- Sc2InAl5 in P4/mmm, spin-orbit: if heavy: r²SCAN ρph(300 K) along the best-conducting direction (r2SCAN, SOC-corrected where applicable) 7.98 uOhm cm, maximum-to-minimum directional resistivity ratio from r2SCAN with any spin-orbit coupling correction 1.04, ρph(77 K) from Ziman's formula (r2SCAN, with any SOC correction) 0.75 uOhm cm, d ln ρe-ph/dT at T = 300 K (r2SCAN, SOC-corrected where applicable) 0.398 % per K, electron Drude lifetime τD at T = 300 K from r2SCAN, with spin–orbit correction if any 19.0 fs, r²SCAN intraband plasma frequency with spin-orbit coupling correction, if any 5.61 eV
- Na2InSbS4 in R-3m, rhombohedral: r2SCANh calculated minimum direct energy gap 2.27 eV, mass per unit volume 3.91 g/cm³, signed distance to the hull of all other phases (positive above) 45 meV atom⁻¹
- YSc4O in Cmcm, orthorhombic: r2SCAN+rVV10 V/N 21 Å^3/atom
- almandine garnet Fe3Al2Si3O12: r2SCAN+U mass per unit volume 4.31 g/cm³, signed distance to the hull of all other phases (positive above) -2 meV atom⁻¹; vs experiment: density 4.25 g/cm³ (almandite (garnet), printed as specific gravity)
- RbTlCdSe3 in C2, monoclinic: r2SCAN+rVV10 enthalpy of formation -0.8 eV per atom
- TlLaO3 in Pnma: r²SCAN static dielectric constant ε0 41
- Sc7Hf2TaN10 in P2/m, monoclinic: r²SCAN enthalpy of formation -2.1 eV per atom
- NaCl-type ScAs, spin polarisation off: r²SCAN mass per unit volume 4.85 g/cm³, cohesion energy 5.04 eV per atom, density of states at the Fermi level 0.107 per eV per atom; vs experiment: ScAs (Fm-3m): cohesive energy 4.92 eV per atom (six-coordinate structure)